Computed values

[PBEsol] BrNdS (space group P4/nmm, no. 129): ΔHf = -1.9 eV/atom
[HSEsol] GeSi5 (space group P3m1, no. 156), in the unit cell of SnSi5: calculated direct band gap = 1.223 eV